Computed values

According to MACE-MPA-0 (machine-learned potential), Cu₃Ag (P6₃/mmc) has a second-order elastic constant C44 of 29.04 GPa, a ν (Hill average) of 0.369, a polycrystalline P-wave velocity of 4.171 km s⁻¹, a transverse acoustic velocity v_T in polycrystalline form of 1.898 km s⁻¹ and an elastic-constant Debye temperature T_D of 267.0 K.
At the HSE level, MgAgP (P4/nmm) shows a second-order elastic constant C44 of 41.58 GPa, a ν (Hill average) of 0.304, a polycrystalline P-wave velocity of 5.103 km s⁻¹, a transverse acoustic velocity v_T in polycrystalline form of 2.709 km s⁻¹ and an elastic-constant Debye temperature T_D of 345.8 K.
According to MACE-MPA-0 (machine-learned potential), Cs₂CdGeTe₄ (I-42m) has a second-order elastic constant C44 of 3.80 GPa, a ν (Hill average) of 0.308, a polycrystalline P-wave velocity of 2.108 km s⁻¹, a transverse acoustic velocity v_T in polycrystalline form of 1.111 km s⁻¹ and an elastic-constant Debye temperature T_D of 106.7 K.
At the MACE-MPA-0 (machine-learned potential) level, ReNi4Pd2Zn (P-4m2) shows a second-order elastic constant C44 of 99.73 GPa, a ν (Hill average) of 0.307, a polycrystalline P-wave velocity of 5.133 km s⁻¹, a transverse acoustic velocity v_T in polycrystalline form of 2.710 km s⁻¹ and an elastic-constant Debye temperature T_D of 384.8 K.